Computed values

r²SCAN with semicore states run on amorphous Ga-Zn mixed oxide with a molar Ga-to-Zn ratio of 1:1, Zn atom (bonded to 4 O at 1.94 to 2.14 Å) (the lower in coupling of 2 such), defect-free, quenched sample 4 (remark: such values missed their lab check; a learned potential made the glass) finished: C_Q(⁶⁷Zn) = 18.6 MHz
r²SCAN with semicore states run on amorphous In-Ga-Zn-O (In:Ga:Zn = 2:1:3), Zn atom (bonded to 4 O at 1.96 to 2.06 Å), defect-free, quenched sample 3 (remark: such values missed their lab check; a learned potential made the glass) finished: C_Q(⁶⁷Zn) = -16.8 MHz
HSE06 on r²SCAN geometries run on amorphous Ga-Zn oxide (Ga:Zn = 1:5), Zn atom (bonded to 3 O; to 4 O without the defect; 3.96 Å from the defect) at interstitial H (charge -1; as a hydroxyl; nearest metals Zn at 2.4 Å, Zn at 2.5 Å, Zn at 2.5 Å, Zn at 2.6 Å and Ga at 2.8 Å) (remark: such values missed their lab check; a learned potential made the glass; metals trap two of the electrons, and in HSE06 such forms are almost never as stable as charge +1; includes a lasting rearrangement of the glass) finished: C_Q(⁶⁷Zn) = 49.7 MHz
r²SCAN with semicore states run on amorphous In-Ga-Zn-O (In:Ga:Zn = 5:1:6), Zn atom (bonded to 5 O at 1.92 to 2.40 Å), defect-free, quenched sample 7 (remark: such values missed their lab check; a learned potential made the glass; the sign means little, as η is near 1) finished: C_Q(⁶⁷Zn) = 11.7 MHz
LAK on r²SCAN geometries run on amorphous Ga-Zn mixed oxide with a molar Ga-to-Zn ratio of 1:2, Zn atom (bonded to 4 O; 2.83 Å from the defect) at interstitial H (charge -1; as a hydroxyl; nearest metals Zn at 2.5 Å, Ga at 2.5 Å, Zn at 2.6 Å, Ga at 2.7 Å and Zn at 2.8 Å) (remark: such values missed their lab check; a learned potential made the glass; it may ionize in a larger cell; metals trap two of the electrons, and in HSE06 such forms are almost never as stable as charge +1) finished: C_Q(⁶⁷Zn) = 21.6 MHz
r²SCAN run on amorphous In-Ga-Zn oxide (In:Ga:Zn = 1:1:2), Zn atom (bonded to 4 O; 2.96 Å from the defect) at interstitial H (charge +1; as a hydroxyl; nearest metals Zn at 2.4 Å, In at 2.6 Å, In at 2.7 Å, Zn at 2.9 Å and Zn at 3.0 Å) (remark: such values missed their lab check; a learned potential made the glass) finished: C_Q(⁶⁷Zn) = 40.4 MHz, asymmetry parameter of the nuclear quadrupole interaction = 0.28
r²SCAN run on amorphous In-Ga-Zn-O (In:Ga:Zn = 1:3:6), Zn atom (bonded to 5 O; to 4 O without the defect; 3.74 Å from the defect) at an O vacancy holding one H (charge +1; as H on metal; the missing O was bonded to 1 Ga and 3 Zn; nearest metals Ga at 1.7 Å, Zn at 2.0 Å, Zn at 2.1 Å, Zn at 2.6 Å and Zn at 3.4 Å) (remark: such values missed their lab check; a learned potential made the glass) finished: C_Q(⁶⁷Zn) = 14.0 MHz, asymmetry parameter of the nuclear quadrupole interaction = 0.76
LAK on r²SCAN geometries run on amorphous Ga-Zn oxide (Ga:Zn = 2:1), Zn atom (bonded to 4 O; 2.52 Å from the defect) at interstitial H (charge -1; as a hydroxyl; nearest metals Ga at 2.5 Å, Zn at 2.5 Å, Zn at 2.5 Å, Zn at 2.6 Å and Ga at 2.7 Å) (remark: such values missed their lab check; a learned potential made the glass; metals trap two of the electrons; includes a lasting rearrangement of the glass) finished: C_Q(⁶⁷Zn) = 22.8 MHz
HSE06 on r²SCAN geometries run on amorphous In-Zn mixed oxide with a molar In-to-Zn ratio of 1:2, Zn atom (bonded to 4 O; 3.41 Å from the defect) at an O vacancy (charge 0; the missing O was bonded to 1 In and 3 Zn; nearest metals Zn at 1.5 Å, Zn at 1.7 Å, Zn at 1.8 Å, In at 2.8 Å and In at 2.9 Å) (remark: such values missed their lab check; a learned potential made the glass; the sign means little, as η is near 1) finished: C_Q(⁶⁷Zn) = -11.6 MHz
r²SCAN run on amorphous In-Ga-Zn oxide (In:Ga:Zn = 1:3:2), Zn atom (bonded to 5 O; 3.74 Å from the defect) at interstitial H (charge -1; as a hydroxyl; nearest metals Ga at 2.5 Å, Zn at 2.5 Å, Zn at 2.6 Å, Ga at 2.7 Å and In at 2.9 Å) (remark: such values missed their lab check; a learned potential made the glass; metals trap two of the electrons, and in HSE06 such forms are almost never as stable as charge +1; includes a lasting rearrangement of the glass) finished: C_Q(⁶⁷Zn) = -23.5 MHz, asymmetry parameter of the nuclear quadrupole interaction = 0.48
LAK on r²SCAN geometries run on amorphous In-Zn oxide (In:Zn = 1:5), Zn atom (bonded to 4 O; 2.68 Å from the defect) at interstitial H (charge -1; as a hydroxyl; nearest metals Zn at 2.4 Å, Zn at 2.6 Å, Zn at 2.7 Å, Zn at 2.9 Å and Zn at 3.0 Å) (remark: such values missed their lab check; a learned potential made the glass; it may ionize in a larger cell; metals trap two of the electrons, and in HSE06 such forms are almost never as stable as charge +1) finished: C_Q(⁶⁷Zn) = 20.2 MHz
HSE06 on r²SCAN geometries run on amorphous In-Ga-Zn-O (In:Ga:Zn = 1:4:1), Zn atom (bonded to 4 O; 3.10 Å from the defect) at an O vacancy holding one H (charge +1; as H on metal; the missing O was bonded to 1 In, 1 Ga and 1 Zn; nearest metals Ga at 2.1 Å, Zn at 2.1 Å, In at 2.7 Å, Ga at 2.7 Å and Zn at 3.1 Å) (remark: such values missed their lab check; a learned potential made the glass) finished: C_Q(⁶⁷Zn) = -11.4 MHz
r²SCAN run on low-density non-crystalline InGaZnO4 (mass density 4.75 g/cm³), Zn atom (bonded to 4 O; 2.66 Å from the defect) at interstitial H (charge -1; as a hydroxyl; nearest metals In at 2.5 Å, Zn at 2.7 Å, Zn at 2.7 Å, In at 3.6 Å and Ga at 3.6 Å) (remark: such values missed their lab check; a learned potential made the glass; metals trap two of the electrons, and in HSE06 such forms are almost never as stable as charge +1) finished: C_Q(⁶⁷Zn) = 12.5 MHz, asymmetry parameter of the nuclear quadrupole interaction = 0.21
r²SCAN with semicore states run on amorphous In-Zn mixed oxide with a molar In-to-Zn ratio of 2:1, Zn atom (bonded to 3 O at 1.87 to 1.97 Å), defect-free, quenched sample 6 (remark: such values missed their lab check; a learned potential made the glass) finished: C_Q(⁶⁷Zn) = 51.1 MHz
r²SCAN with semicore states run on amorphous In-Ga-Zn-O (In:Ga:Zn = 2:3:1), Zn atom (bonded to 4 O at 1.89 to 2.34 Å), defect-free, quenched sample 3 (remark: such values missed their lab check; a learned potential made the glass) finished: C_Q(⁶⁷Zn) = 29.9 MHz
HSE06 on r²SCAN geometries run on amorphous In-Ga-Zn-O (In:Ga:Zn = 3:2:1), Zn atom (bonded to 4 O; 3.12 Å from the defect) at an O vacancy holding two H (charge 0; as two H on metals; the missing O was bonded to 1 In and 2 Ga; nearest metals Ga at 2.1 Å, In at 2.1 Å, Ga at 2.4 Å, Ga at 3.2 Å and In at 3.7 Å) (remark: such values missed their lab check; a learned potential made the glass) finished: C_Q(⁶⁷Zn) = 17.4 MHz
r²SCAN run on amorphous In-Ga-Zn-O (In:Ga:Zn = 1:1:4), Zn atom (bonded to 4 O; 2.80 Å from the defect) at interstitial H (charge -1; as a hydroxyl; nearest metals Ga at 2.4 Å, Ga at 2.6 Å, Ga at 2.6 Å, Zn at 2.7 Å and Zn at 2.8 Å) (remark: such values missed their lab check; a learned potential made the glass; it may ionize in a larger cell; metals trap two of the electrons, and in HSE06 such forms are almost never as stable as charge +1; includes a lasting rearrangement of the glass) finished: C_Q(⁶⁷Zn) = 23.5 MHz, asymmetry parameter of the nuclear quadrupole interaction = 0.43
LAK on r²SCAN geometries run on amorphous In-Ga-Zn-O (In:Ga:Zn = 4:2:3), Zn atom (bonded to 4 O; 3.10 Å from the defect) at an O vacancy with one H 3.7 Å away (charge -1; as H on metal; the missing O was bonded to 1 In, 1 Ga and 2 Zn; the metals nearest to the vacant site are Zn at 1.6 Å, In at 2.0 Å, In at 2.2 Å, Zn at 2.3 Å and Ga at 3.0 Å) (remark: such values missed their lab check; a learned potential made the glass; it may ionize in a larger cell; metals trap two of the electrons, and in HSE06 such forms are almost never as stable as charge +1) finished: C_Q(⁶⁷Zn) = 15.8 MHz
LAK on r²SCAN geometries run on amorphous In-Ga-Zn oxide (In:Ga:Zn = 3:1:2), Zn atom (bonded to 4 O; 2.96 Å from the defect) at an O vacancy with one H 2.8 Å away (charge -1; as H on metal; the missing O was bonded to 1 In, 1 Ga and 2 Zn; the metals nearest to the vacant site are Ga at 1.5 Å, In at 1.8 Å, Zn at 2.7 Å, Zn at 2.9 Å and Zn at 3.0 Å) (remark: such values missed their lab check; a learned potential made the glass; it may ionize in a larger cell; metals trap two of the electrons, and in HSE06 such forms are almost never as stable as charge +1) finished: C_Q(⁶⁷Zn) = 29.4 MHz